Computed values

[DFT-r2SCAN] Ti7NbN8 (space group #194), (10-10) face: WF = 3.8 eV
[DFT-r2SCAN] NiCu4Al5 (space group #12), (20-1) face, ISPIN = 1: WF = 4.5 eV